First-principles data

With HSE06, we obtain for hexagonal LaIr2Al3 [P6/mmm, No. 191] a density of electronic states g(E) within roughly 0.2 eV on either side of the Fermi level of 0.290 states/eV per atom.
Calculations on monoclinic Ti2ZrC [C2/m, No. 12] with rev-vdW-DF2 yield a density of electronic states g(E) within roughly 0.2 eV on either side of the Fermi level of 0.881 states/eV per atom.
With optB88-vdW, we obtain for tetragonal KCu4S3 [P4/mmm, No. 123] (remark: doubtful: the average over energy may be far from the value at the Fermi level itself, and can even change the other way) a density of electronic states g(E) within roughly 0.2 eV on either side of the Fermi level of 0.506 states/eV per atom.
With r2SCAN, we obtain for cubic MgAu3B [Pm-3m, No. 221] a density of electronic states g(E) within roughly 0.2 eV on either side of the Fermi level of 0.280 states/eV per atom, a free-carrier plasma energy averaged over all directions of 6.320 eV and an orientation-averaged ρλ product of 12.32 10⁻¹⁶ Ω m².
With optB88-vdW, we obtain for La3AlS [Pm-3m] a density of electronic states g(E) within roughly 0.2 eV on either side of the Fermi level of 0.676 states/eV per atom, a polycrystalline shear modulus in the Voigt-Reuss-Hill approximation of 25.11 GPa, a Young's modulus (Voigt–Reuss–Hill average) of 65.19 GPa, a single-crystal elastic constant C11 of 135.2 GPa, a single-crystal elastic constant C12 of 13.12 GPa and a single-crystal elastic constant C44 of 12.48 GPa.
Calculations on rhombohedral VTiCN [R3m, No. 160] with AM05 yield a density of electronic states g(E) within roughly 0.2 eV on either side of the Fermi level of 0.409 states/eV per atom and a mean carrier speed at the Fermi energy of 4.391 10⁵ m/s.
Calculations on orthorhombic W2Ru5Ir [Amm2, No. 38] with LDA yield a density of electronic states g(E) within roughly 0.2 eV on either side of the Fermi level of 0.860 states/eV per atom.
With PBEsol, we obtain for tetragonal Fe4Co5 [I4/mmm, No. 139] a density of electronic states g(E) within roughly 0.2 eV on either side of the Fermi level of 0.933 states/eV per atom, a spin polarization P close to the Fermi level of -19.71 %, a polycrystalline shear modulus in the Voigt-Reuss-Hill approximation of 82.74 GPa, a Young's modulus (Voigt–Reuss–Hill average) of 219.2 GPa, a single-crystal elastic constant C11 of 350.7 GPa and a single-crystal elastic constant C12 of 102.3 GPa.
With MS2, we obtain for Hf2W3Pt [R-3m] a density of electronic states g(E) within roughly 0.2 eV on either side of the Fermi level of 0.837 states/eV per atom.
Calculations on hexagonal AuZn5 [P-62m, No. 189] with vdW-DF-C09 yield a density of electronic states g(E) within roughly 0.2 eV on either side of the Fermi level of 0.157 states/eV per atom.
With r²SCAN-L, we obtain for Sc2ZrS4 [Cmmm] a density of electronic states g(E) within roughly 0.2 eV on either side of the Fermi level of 0.484 states/eV per atom.
Calculations on monoclinic SnSTe [C2/m, No. 12] (+1.6% (100) biaxial strain, out-of-plane dimension fixed) with SCAN+rVV10 yield a density of electronic states g(E) within roughly 0.2 eV on either side of the Fermi level of 0.168 states/eV per atom.